Simulation summary

r2SCAN gives TiIn2O3 (100) (Pnma) (t_film = 17.9 Å) a mean distance to the nearest neighbour of 2.005 Å, a distance between the film's outermost nuclei of 18.51 Å and a shortest distance between two atoms of 1.786 Å.
PET-OMat-S (machine-learned potential) gives neutral W_Co (next to 8 Co, 2 Nb, 1 Ta and 1 W) in Co9WNbTa (Amm2) (24-site supercell, all Δμ = 0 relative to the elemental phases) a formation energy of 1.4 eV.
r2SCAN predicts that TiHf2Si2 (C2/m) has a mean distance from Si to its 9 nearest neighbours of 2.713 Å.
SCAN+rVV10 predicts that neutral v_V in AlV2 (I4/mmm) (27-atom supercell, Al-rich conditions) (remark: doubtful: it includes the strain energy of another functional's geometry) has a formation energy of 2.1 eV.
r2SCAN gives the (11-20) surface of Fe5Si (P-3m1) (5.9 Å film) a density of states within about 0.2 eV of the Fermi level of 0.623 states/eV per atom, a spin polarisation near the Fermi level of -48.71 % and a largest spin moment on one atom of 2.800 μB.
SevenNet-0 (machine-learned potential) predicts that a 2D slab of MnPSe4 (C2/m) (1L) (remark: doubtful: it includes the strain energy of another functional's geometry) has a formation energy of -0.1 eV/atom.
r2SCAN gives Ga_Al in Al2Zn2La (I4/mmm) (1 out of 10) a lattice constant a of 4.247 Å, a lattice constant c of 10.93 Å, a mean distance from the doped site to its 4 nearest neighbours of 2.587 Å and a change in volume per atom of -0.157 %.
MACE-MPA-0 (machine-learned potential) gives the (111) surface of Cu2P (Fm-3m) (12.5 Å film) a surface energy of 0.6 J/m2.
HSE12s+SOC gives Heusler AlNi2Hf (110) (t_film = 6.4 Å) (remark: doubtful: it includes the strain energy of another functional's geometry) a surface energy of 1.8 J/m2.
r2SCAN+D4+SOC predicts that La6NSe3S2 (010) (C2/m) (t_film = 18.4 Å) has a density of states within about 0.2 eV of the Fermi level of 0.501 states/eV per atom.
r2SCAN+SOC gives Sn_In (site 1 of 2) in In2Cu2Ni2TiHf (P-4m2) (1 out of 8) a density of states within about 0.4 eV of the Fermi level of 0.409 states/eV per atom.
PBEsol gives the (10-11) surface of Fe3GaAl (R-3m) (16.7 Å film) a surface energy of 2.1 J/m2.